First-principles data

Au₅Pt₃ [Cmmm] was studied in DFT-r2SCAN, where its calculated band gap equals 0.00 eV.
Within DFT (LDA), alpha-SnSe is found to have a calculated band gap of 0.56 eV. When SnSe (Pnma) is measured, the band gap is 0.86 eV (Pnma, 300 K, indirect).
Within DFT-HSE06, Cu₂CaSrAs₂ [P-3m1] is found to have a calculated band gap of 0.53 eV.
Within rev-vdW-DF2, CBr4 [Cmc21] is found to have a calculated band gap of 2.52 eV.
Within DFT-r2SCAN, Ni₂CdMn [I4/mmm] (lattice fixed to that of MnCdAl₂) is found to have a calculated band gap of 0.00 eV.
Within SG4, WSbBi [I4/mmm] is found to have a calculated band gap of 0.00 eV.
OsCoYGe₂ [I-4m2] was studied in AM05, where its calculated band gap equals 0.00 eV.
LaMoO4 [I41/amd] was studied in PBEsol+U, where its calculated band gap equals 0.00 eV.
TiSi [P4/mmm] was studied in rev-vdW-DF2, where its calculated band gap equals 0.00 eV. In experiments on TiSi (Pnma), the band gap is 0 eV (metallic, no gap).
Within DFT-PBEsol, La6WO12 [R-3] is found to have a calculated band gap of 3.12 eV.
Within DFT (LDA), Ir₅Ag₄ [I4/mmm] is found to have a calculated band gap of 0.00 eV.
Within HSEsol, SnZr₂SrBa₂O₉ [P-3m1] is found to have a calculated band gap of 5.43 eV.
Within HSE06+D3(BJ), C₃Br₃N₃ [C2/c] is found to have a calculated band gap of 4.81 eV.
Within DFT-PBEsol, Ni₂Mo₅ [C2/m] (at 6 gigapascals) is found to have a calculated band gap of 0.00 eV.
Within DFT-PBEsol, Sc₄CdSb₄Se [R3m] is found to have a calculated band gap of 0.98 eV.
Within DFT-PBEsol, InPdF₆ [P-1] (-1.2% [100] uniaxial strain) is found to have a calculated band gap of 0.00 eV.
Within DFT-PBEsol, BeMnSeTe [P3m1] (lattice fixed to that of ZnBeSeTe) is found to have a calculated band gap of 0.00 eV.
Within DSH, HfSiO₄ [F-43m] is found to have a calculated band gap of 9.41 eV. In experiments on HfSiO4 (amorphous), the band gap is 6.0 eV.
Within DFT-HSE06, Ca5Se4Te [I4/m] is found to have a calculated band gap of 2.84 eV.
Within DFT-PBEsol, Zn₂MnBa₂As₂O₂ [I4/mmm] (AFM, alternating (101) planes) is found to have a calculated band gap of 0.00 eV.
CdIn₃Mg₄ [P4/mmm] was studied in DFT-HSE06, where its calculated band gap equals 0.00 eV.
Within DFT-HSE06, C9Si7 [P3m1] is found to have a calculated band gap of 0.00 eV.
Within CAM-B3LYP, AgKO₂ [Cmcm] is found to have a calculated band gap of 5.85 eV.
Within DFT-r2SCAN, Nb6Al2C [I4/mmm] is found to have a calculated band gap of 0.00 eV.
In₂PtGeO₆ [R3] (+3.6% [0001] uniaxial strain) was studied in DFT-HSE06, where its calculated band gap equals 0.00 eV.
TiCa₄Ba₂O₈ [I4/mmm] was studied in DFT-HSE06, where its calculated band gap equals 4.22 eV.
La₂GeBr₂ [R-3m] (lattice fixed to that of La₂SnBr₂) was studied in HSE06+D3, where its calculated band gap equals 1.02 eV.
Within HSE12s, Ge₄SeTe₃ [Pm] is found to have a calculated band gap of 0.45 eV.
Within PBEsol+DMFT, LiRhSe2 [P-3m1] (at 4 GPa) is found to have a calculated band gap of 0.52 eV.
Within DFT-PBEsol, RbPuCO5 [P63/mmc] is found to have a calculated band gap of 0.69 eV.
Within DFT-PBEsol, Rb2TeSeS4 [P1] (+1.2% uniaxial strain along [001]) is found to have a calculated band gap of 1.33 eV.
Within DFT (LDA), HfAl₂BaO₆ [P4/mmm] is found to have a calculated band gap of 1.98 eV.